First-principles data

Experimentally, ZrSi (FeB type, Pnma) has a density of 5.65 g/cm³ (x-ray). With GGA-PBEsol, we obtain for CrB-type ZrSi a ρ of 5.75 g cm⁻³, a decomposition energy ΔEd (compound minus competing phases) of -100 meV/atom and a N(EF) of 0.25 per eV per atom. Calculations on NiB (110) on a MoO3 (100) substrate with r2SCAN+rVV10 (remark: this method failed a lab check: work of separation) yield a work of separation per unit area of 1.25 J m⁻².